First-principles data

GaGd₂Ir₃ in R-3m | the free ion's multiplets | free-ion μ_eff of the f ion at 300 K 7.9 Bohr magnetons
GaMnO₆Sb₂ in P1 | hybrid DFT (HSE06) | computed minimum direct band gap 2.50 eV
Cu3Au-type Ni₃Pt | DFT (PBE) | volume per atom 12.2 Å^3/atom
Ag₂Br₂Cl₄Pd in Pnnm | mBJ | computed mBJ band gap indirectness (E_dir − Eg) 0.12 eV